compound; symmetry; case; theory; remark; top optical phonon [cm⁻¹]
Au4SnSiBi4; Pm; +0.75% equibiaxial strain in (001); r2SCAN meta-GGA; without LO-TO splitting; 307
Sn2TiSe4Te2; C2/m; at a pressure of 4.5 GPa; r²SCAN+D3(BJ); without LO-TO splitting; 271
Ca2Rh3As; R-3m; -; DFT (PBEsol); without LO-TO splitting; 276
hcp Ar; P63/mmc; at 8 GPa; PBEsol+D3(BJ); without LO-TO splitting; 212
Ba2GeI6; R-3m; -; PET-OMAD-S+D3(BJ) (machine-learned potential); without LO-TO splitting; 148
AgCu2AsTe4; Pmn2_1; -; MACE-MPA-0 (machine-learned potential); without LO-TO splitting; 179
Ca2HgZnS4; R3m; -; DFT (PBEsol); without LO-TO splitting; 343
KAg3TiSe4; P-43m; -; GAM; without LO-TO splitting; 283